crystal & symmetry & case & functional & formation energy E_f [eV] \\
\hline
Y2IrGa & P4/mmm & neutral Y vacancy, 32-atom cell, from the pure elements & PET-MAD-S 1.6 (machine-learned potential) & 1.36 \\
Mg2Sc3Hf & P4/mmm & neutral Mg vacancy, 24-atom cell, from the pure elements & PET-MAD-S 1.6 (machine-learned potential) & 1.54 \\